Simulation summary

* Ru2RhGe3 (P212121): DFT-r2SCAN formation energy -0.31 eV per atom
* MgNi4Zn5Ge2 (Imma): r2SCAN+rVV10 formation energy -0.25 eV per atom
* Al3CuSi2O9 (Cm, no. 8): r2SCAN+U+rVV10 formation energy -2.92 eV per atom
* Rh2Ir2Si3As (P21/c): DFT-r2SCAN formation energy -0.73 eV per atom
* NaMg7GeV15O32 (P1, no. 1): r2SCAN+U formation energy -2.63 eV per atom
* DyCaRbSe3 (P21/m, no. 11): DFT-r2SCAN formation energy -2.10 eV per atom
* GaBe2Si2N5 (Cc, no. 9): DFT-r2SCAN formation energy -1.22 eV per atom
* cuprite (Cu2O): DFT-HSE06 formation energy -0.49 eV per atom [expt.: formation enthalpy = -0.5825 eV/atom (cubic)]
* Ni2MgO4 (Imma, no. 74): r2SCANh formation energy -1.73 eV per atom
* Bi2BaO4 (P1, no. 1): DFT-r2SCAN formation energy -1.72 eV per atom
* AuTiB (P-3m1, no. 164): DFT-r2SCAN formation energy -0.70 eV per atom
* N2Se2S2CF3O3 (P21/c, no. 14): r2SCAN+rVV10 formation energy -0.76 eV per atom